DFT results

polar orthorhombic (Pca21) ZrO2 with Bi on 18.8% of the cation sites and compensating vacancies on 4.69% of the O sites, stress-free, one quasi-random Zr26Bi6O61 cell / r2SCAN+rVV10 (remark: a more distorted form of the stress-free polar phase is lower) / effective coordination number of bismuth: 5.3 / average bond length of Bi: 2.285 Å / effective coordination number of zirconium: 6.4 / average bond length of Zr: 2.136 Å / effective coordination number of oxygen: 3.2 / average bond length of O: 2.150 Å
charge-compensated Bi-doped Hf<sub>0.5</sub>Zr<sub>0.5</sub>O<sub>2</sub>, space group Pbcn (No. 60), 12.5% cation-site doping, 3.12% of O sites vacant, zero pressure, one Hf<sub>14</sub>Zr<sub>14</sub>Bi<sub>4</sub>O<sub>62</sub> SQS / r2SCAN+rVV10 / effective coordination number of bismuth: 5.2 / average bond length of Bi: 2.271 Å / effective coordination number of hafnium: 5.7 / average bond length of Hf: 2.079 Å / effective coordination number of zirconium: 5.6 / average bond length of Zr: 2.092 Å